{"formula": "amorphous In-Ga-Zn oxide (In:Ga:Zn = 5:1:6)", "case": "O atom (neighbours Ga at 1.97 Å (which has 5 O), Zn at 2.06 Å (5 O), In at 2.11 Å (5 O), In at 2.24 Å (6 O); 2.59 Å from the defect) at an O vacancy (charge 0; the missing O was bonded to 3 In and 1 Zn; nearest metals In at 1.5 Å, Zn at 1.8 Å, In at 2.3 Å, In at 2.9 Å and Zn at 3.3 Å)", "xc": "HSE06 on r²SCAN geometries", "remark": "such values missed their lab check; a learned potential made the glass", "NQCC C_Q for ¹⁷O [MHz]": -2.44, "ηQ": 0.84}
{"formula": "the gas-phase dissociative electron attachment e⁻ + BMe2Et → BMeEt + CH3⁻", "xc": "ωB97M-V//ωB97X-D3(BJ)", "remark": "not checked against measurements", "thermodynamic threshold (T = 0 K) [eV]": 4.42}
{"formula": "gaseous BH3(py)⁺", "case": "doublet, cation of: trihydrido(pyridine)boron", "xc": "ωB97X-D3(BJ)", "Hirshfeld atomic charge of B [e]": 0.14, "lowest Hirshfeld charge on a terminal H atom bonded to the central B [e]": -0.03, "most positive Hirshfeld partial charge on a single terminal H at the B centre [e]": 0.09, "Hirshfeld charge on the pyridine ligand [e]": 0.69, "Hirshfeld ρs(B)": 0.41, "min. Hirshfeld spin pop. per terminal H on central B": 0.02}
{"formula": "pair of neutral Na and I atoms in vacuum", "case": "lowest-lying state found, taken as positive with the positive pole at I", "xc": "scalar-relativistic r²SCAN", "dipole moment at a separation of 0.2 Å [D]": -2.24, "dipole moment at a separation of 0.25 Å [D]": 2.17, "dipole moment at a separation of 0.3 Å [D]": 1.82, "dipole moment at a separation of 0.35 Å [D]": 0.51, "dipole moment at a separation of 0.4 Å [D]": -1.80, "dipole moment at a separation of 0.45 Å [D]": -1.26}
{"formula": "loss of one Zn atom from Zn(OAc) to give OAc in the gas phase", "xc": "ωB97M-V//ωB97X-D3(BJ)", "remark": "not checked against measurements", "BDE at 0 K [eV]": 2.09}
{"formula": "one Re atom on a perfect, vacancy-free 1T-HfS2 ML sheet (freestanding)", "xc": "RPBE on r²SCAN+rVV10 geometries", "remark": "not checked against measurements", "ΔE‡ for passage through the sheet, relative to the landing site [eV]": 1.65}
{"formula": "aqueous-phase Ge–O bond-breaking reaction between HCl and Ge(OH)3-OH", "case": "microsolvated by 3 additional H2O, c(preassociated etchant) = 1 mol/L, associative path", "xc": "ωB97M-V/C-PCM//B3LYP-D4", "remark": "this method missed its lab check; in ωB97M-V/SMD it lies below a neighboring minimum, so is no barrier from that side", "Gibbs free energy of the second transition state (H transfer) relative to the separated reactants at 25 °C [kJ/mol]": 4.4}
{"formula": "baddeleyite-type HfO2", "case": "In–N defect pair (InHf–NO), charge +4, at a 3-fold site of O, C1 symmetry, local vibrational mode: the 3rd highest of 3", "xc": "r2SCAN", "remark": "its lab check passed, but had no case like this; the structure may be metastable in r2SCAN", "harmonic vibrational wavenumber [cm^-1]": 892, "harmonic vibrational frequency with the defect's ¹⁴N replaced by ¹⁵N [cm^-1]": 889}
{"formula": "gallium-doped 4H-SiC (P6_3mc) containing 3.0×10²¹ cm⁻³ of substitutional Ga_C (6.25% of that sublattice)", "case": "periodically repeated neutral dopants, h site coordinated by 4 Si, r2SCAN lattice constants of the pristine host, site symmetry 3m, no SOC", "xc": "LAK on r²SCAN geometries", "remark": "not checked against measurements; another form is close in energy, and other methods may prefer it; the valence band edge is ill-defined", "calculated mean energy of the minority-spin Ga p level in the gap (above the valence band edge) [eV]": 0.50, "calculated bottom of the minority-spin Ga p level in the gap (above the valence band edge) [eV]": -0.54, "calculated top of the minority-spin Ga p level in the gap (above the valence band edge) [eV]": 1.20, "filling of the minority-spin Ga p level in the gap [%]": 100, "share on Ga of the minority-spin Ga p level in the gap [%]": 32}
{"formula": "SiIN(CH3)2* dissociation to N(CH3)2* + SiI* on Mo3Si(110)-Si", "xc": "r²SCAN+rVV10//rev-vdW-DF2", "remark": "the same calculation in rev-vdW-DF2 missed its lab check", "activation energy (Ea) relative to the adsorbed reactant state [eV]": 0.66}
{"formula": "amorphous InGaZnO4 quenched at 270 K/ps", "case": "Ga atom (neighbours O at 1.83, 1.87, 1.89 and 1.90 Å; nearest metal Zn at 2.94 Å; 4.63 Å from the defect) at an O vacancy (charge +1; the missing O was bonded to 1 In, 1 Ga and 2 Zn; nearest metals Ga at 1.8 Å, In at 2.1 Å, Zn at 2.3 Å, Zn at 2.5 Å and In at 3.6 Å)", "xc": "r2SCAN", "remark": "a learned potential made the glass; this form is never the stable one in HSE06", "s-like net spin within the atom's PAW radius [electrons]": 0.003, "p component of the local spin magnetization in the PAW sphere [electrons]": 0.004, "d-projected spin population within the atomic PAW sphere [electrons]": 0.001}
{"formula": "a-SiO2/a-InGaZnO4 interface with a nearby oxygen vacancy", "case": "a-InGaZnO4 side of interface 1, d = 3.3 Å", "xc": "TASK", "remark": "one site in one model; one charge is only metastable; the glass itself may hold the carrier; includes a wider rearrangement of the stack; a lower structure may be missing; the same calculation in HSE06 missed its lab check", "(+2/+1) charge transition level above the VBM of amorphous InGaZnO4 [eV]": 2.51}
{"formula": "isolated Mo adatom on Cl-passivated Si(111) with one Cl per top-layer Si atom", "xc": "HSE06//r²SCAN+rVV10", "remark": "the same calculation in r2SCAN+rVV10 missed its lab check on barriers; it has partly or wholly broken a bond of the surface; assumes that the spin changes freely along the path", "lowest hopping diffusion barrier [eV]": 0.665}
{"formula": "an extra Ru atom in amorphous HfSiO4", "case": "charge +1, Fermi level at mid-gap, mean over cells' lowest sites", "xc": "HSE06 on r²SCAN geometries", "remark": "not checked against measurements; a learned potential made the glass", "solution energy relative to a free Ru atom [eV]": -2.74}
{"formula": "organosilicate glass (SiCOH) with 25% of the bridging O atoms replaced by CH2 (Si32C16O48H32 supercell)", "case": "reaction Si-C + NH3 → Si-NH2 + H-C of one molecule with one Si-C bond, one representative 1.87 Å Si–C bond, first shell of attacked Si: 2 O + 2 C, of leaving C: 2 H + 2 Si at 109°, 110° and 111° from the bond, values at the reaction saddle point", "xc": "r²SCAN+rVV10", "remark": "the glass is a bond-switching model", "Bader charge on the attacked Si atom [e]": 3.04, "net atomic charge of the leaving C from Bader analysis [e]": -1.20, "partial charge (Bader) on the molecule's N [e]": -1.48, "Bader charge on the transferred H atom [e]": 0.44}
{"formula": "gas-phase CO⁺ formation via e⁻ + Cr(CO)6 → Cr(CO)5 + CO⁺ + 2e⁻", "xc": "ωB97M-V//ωB97X-D3(BJ)", "thermodynamic threshold (T = 0 K) [eV]": 15.85}
{"formula": "pair of neutral Sc and Bi atoms in vacuum", "case": "lowest electronic state found, classical scattering, repulsive part of the potential, vs. center-of-mass energy", "xc": "scalar-relativistic PBE0", "remark": "not checked against measurements", "diffusion cross section at 100 eV [Å²]": 5.14, "diffusion cross section at 300 eV [Å²]": 3.11, "diffusion cross section at 1000 eV [Å²]": 1.65, "diffusion cross section at 3000 eV [Å²]": 0.863}
{"formula": "amorphous Si3N4 with 4.3 NH2 and 4.3 NH per nm²", "case": "reaction Ru(dmbd)(CO)3 → RuC9H10O3(NH2)* (in which the surface's Si-N bond parts, with what it took from the surface in brackets; Ru(dmbd)(CO)3 = tricarbonyl(2,3-dimethylbutadiene)ruthenium) at a full inhibitor layer of butanal (bound by butanal → C4H8O*; 0.9 per nm²), 1.16 nm² cell, gas at 10 Pa", "xc": "transition-state theory on r²SCAN+rVV10", "remark": "not checked against measurements; its edge-sharing tetrahedra may be unusually reactive; one patch of a glass that a learned potential made; the product can fall back, so it assumes a further step that takes 1 s; the slab has a lower form; with estimated vibrations", "log10(r_net / s⁻¹) per site at 150 °C, competing reactions neglected": -17.6, "log10(r_net / s⁻¹) per site at 250 °C, competing reactions neglected": -17.4, "log10(r_net / s⁻¹) per site at 350 °C, competing reactions neglected": -17.2}
{"formula": "hexagonal BeO (beryllium oxide)", "sg": "#186", "case": "I1 stacking fault on (0001)", "xc": "PBEsol on r²SCAN geometries", "remark": "not checked against measurements", "fault energy per unit area [mJ/m²]": 33.6}
{"formula": "gas-phase I-loss channel [InF2I]⁺ → [InF2]⁺ + I", "xc": "ωB97M-V//ωB97X-D3(BJ)", "remark": "not checked against measurements", "fragmentation energy at 0 K [eV]": 1.42}
{"formula": "Rh(PF3)* dissociation to Rh* + PF3* over Al/Rh-terminated RhAl(110)", "xc": "rev-vdW-DF2", "remark": "this method missed its lab check", "activation energy (Ea) relative to the adsorbed reactant state [eV]": 1.03}
{"formula": "EtI adsorbed on Ru(0001), with a full layer of H in fcc hollows", "case": "coverage 0.99 × 10¹⁴ cm⁻², molecular state", "xc": "r²SCAN+rVV10", "closest nonbonded contact between adsorbate I and surface Ru [angstrom]": 3.93, "maximum adsorption-induced C–H bond length change [angstrom]": 0.006, "maximum adsorption-induced I–C bond length change [angstrom]": 0.002, "largest-magnitude change in C-C bond length on adsorption (signed) [angstrom]": -0.001}
{"formula": "am-In2O3", "case": "In atom (bonded to 5 O at 2.09 to 2.22 Å), defect-free quenched configuration #2", "xc": "HSE06 on r²SCAN geometries", "remark": "such values missed their lab check, which had only other elements; a learned potential made the glass", "quadrupole coupling constant C_Q of ¹¹⁵In [MHz]": 233}
{"formula": "BH2F* → BH2* + F* on W(110)", "xc": "harmonic transition-state theory on r²SCAN+rVV10//rev-vdW-DF2", "remark": "the same calculation in rev-vdW-DF2 missed its lab check on barriers", "base-10 logarithm of the forward reaction rate constant in s⁻¹ at 200 °C": 7.5, "base-10 logarithm of the forward reaction rate constant in s⁻¹ at 300 °C": 8.4, "base-10 logarithm of the forward reaction rate constant in s⁻¹ at 400 °C": 9.0, "log10 of the reverse reaction rate per site in s⁻¹ at unit coverages and 300 °C": 4.7, "log10 of the reaction probability per incident gas molecule at 300 °C": 0.0}
{"formula": "clean GaN(0001)-(2×2) with Ga adatoms", "case": "neutral Sc atom on Ga's site, periodic surface cell, 1.05 nm²", "xc": "HSE06-D3(BJ)//r²SCAN+rVV10", "remark": "r2SCAN+rVV10 missed its lab check", "segregation energy from the fifth atomic layer to an adatom's place (negative if favourable) [eV]": 2.74, "segregation energy from the fifth atomic layer to the top atomic layer (a site that bears an adatom) (negative if favourable) [eV]": 0.36, "segregation energy from the fifth atomic layer to the top atomic layer (a threefold site) (negative if favourable) [eV]": -0.67, "ΔE_seg from the 5th to the 3rd atomic layer (negative favours segregation) [eV]": -0.06}
{"formula": "gas-phase dissociative electron attachment e⁻ + Si(OMe)3(OPh) → Si(OMe)3 + OPh⁻", "xc": "ωB97M-V//ωB97X-D3(BJ)", "remark": "not checked against measurements", "thermodynamic threshold (T = 0 K) [eV]": 2.44}
{"formula": "Si2Cl6 adsorbed on amorphous Al2O3 with 7.2 F per nm²", "case": "coverage 0.90 per nm², intact", "xc": "ωB97M-V//r²SCAN+rVV10", "remark": "not checked against measurements; one small patch, and a learned potential made the glass; the surface is metastable, as it has a lower form", "adsorption energy E_ads (negative = exothermic) [eV]": -0.86}
{"formula": "gas-phase dissociative electron attachment e⁻ + RhCp(PH3) → Rh(PH3)⁻ + Cp", "xc": "ωB97M-V//ωB97X-D3(BJ)", "remark": "not checked against measurements; a ground state's spin is unsure", "thermodynamic threshold (T = 0 K) [eV]": 2.65}
{"formula": "cubic B1 P1", "sg": "#216", "case": "(111) extrinsic stacking fault", "xc": "r2SCAN", "remark": "not checked against measurements", "fault energy per unit area [mJ/m²]": 44.9, "unrelaxed fault energy [mJ/m²]": 59.1}
{"formula": "3C-SiC", "case": "Ag replacing Si (AgSi)", "xc": "r2SCAN", "nearest-neighbour Ag–C distance, charge state 0 [angstrom]": 2.14, "Ag off-site displacement, q = 0 [angstrom]": 0.01, "nearest-neighbour Ag–C distance, charge state -1 [angstrom]": 2.14, "Ag off-site displacement, q = -1 [angstrom]": 0.01}
{"formula": "rock-salt YS", "xc": "r²SCAN+SOC", "remark": "not checked against measurements", "combined area of the spin-up and spin-down Fermi surfaces [Å⁻²]": 30.5, "average Fermi velocity [×10⁵ m/s]": 9.70, "N(EF) [states/(eV atom)]": 0.448}
{"formula": "single interstitial Cu atom in a-Si3N4", "case": "in charge state +1, mean value across supercells", "xc": "RPA on r²SCAN's orbitals", "remark": "not checked against measurements; a learned potential made the glass; the guest binds to a flaw of the glass in some cells; from 1 of 4 cells", "migration-barrier difference from r2SCAN for moving 10 Å out of the lowest-energy site [eV]": 0.21}